{"compound": "hexagonal Al₃Ir", "space_group": "P6₃/mmc", "system": "suspended (112̄0)-oriented film, 1.49 nm in thickness,, 7-atomic-layer-thick film", "method": "r²SCAN", "remark": "not checked against measurements", "energy ΔE above the bulk crystalline phase (T = 0 K) [eV per atom]": 0.170, "excess energy normalized by the nominal surface area at 0 K [J m-2]": 1.33}
{"compound": "Ti", "space_group": "P63/mmc", "system": "free-standing 5.1 nm thick (0001) film, 22 atomic layers", "method": "r²SCAN", "remark": "not checked against measurements; magnetic here, unlike the bulk, perhaps spuriously", "energy ΔE above the bulk crystalline phase (T = 0 K) [eV per atom]": 0.084, "excess energy normalized by the nominal surface area at 0 K [J m-2]": 1.98}